Simulation summary

Calculations on Co2Cu2AlGaAs2 (Pm) (-1.2% biaxial strain in the (100) plane) with DFT (PBE) yield an electronic density of states near the Fermi level (within about 0.2 eV) of 0.417 states/eV per atom, an E$_{strained}$ − E$_{unstrained}$ of 2.029 meV per atom and a mean in-plane stress σ$_∥$ (positive = tensile) of -1.795 GPa. With DFT (PBEsol), we obtain for tetragonal Cs$_2$ScAgCl$_6$ (cesium scandium silver chloride) (#139) a lattice parameter along the a axis of 7.297 Å, a c-axis lattice parameter of 10.32 Å, a density of 3.816 g/cm3 and a mean NN distance of 2.733 Å. With PBE0@PBE, we obtain for monoclinic LiAg$_7$O$_4$ (lithium silver oxide) (#12) (+3% biaxial strain in (100), no Poisson relaxation) a computed smallest direct gap of 1.967 eV. With DFT (PBEsol), we obtain for TlAsGe2N4 (I-4) (at 4 GPa) a lattice parameter along the a axis of 5.212 Å, a c-axis lattice parameter of 7.836 Å, a density of 7.499 g/cm3, a mean NN distance of 1.992 Å, a shortest bond length from N to its first coordination sphere of 1.872 Å and a longest N bond length in the first coordination shell of 1.883 Å. With DFT (PBE), we obtain for rhombohedral In$_3$Ga$_2$P$_4$As (#160) (+0.75% uniaxial strain parallel to [0001]) an E$_{strained}$ − E$_{unstrained}$ of 0.460 meV per atom and a uniaxial stress (tension positive) of 0.845 GPa. With PBE+D3(BJ), we obtain for tetragonal CdSn$_3$O$_4$ (cadmium tin oxide) (#99) an average volume per atom of 16.9 Å^3/atom. With DFT (PBE), we obtain for rhombohedral Li$_2$NbAsO$_6$ (#148) an average volume per atom of 9.9 Å^3/atom. Calculations on trigonal NaAg$_2$Br$_2$I (#156) with DFT (PBEsol) yield a min. optical phonon freq. at Γ (imag. as negative) of 33.50 cm⁻¹. With DFT (r2SCAN), we obtain for rhombohedral HgZnTe$_2$ (mercury zinc telluride) (#160) an average volume per atom of 31.9 Å^3/atom. Calculations on hexagonal B$_2$NP (#187) (using the B$_2$NAs cell parameters) with rev-vdW-DF2 yield a mean NN distance of 1.766 Å and an average P-site bond length (3 nearest neighbors) of 1.766 Å. Calculations on trigonal Ti$_2$VS$_4$Se$_2$ (#156) with hybrid DFT (HSE06) yield a largest atomic spin magnetic moment of 1.231 μB. With LAK, we obtain for V2Se5 (Pbam) an electronic density of states near the Fermi level (within about 0.4 eV) of 0.639 states/eV per atom.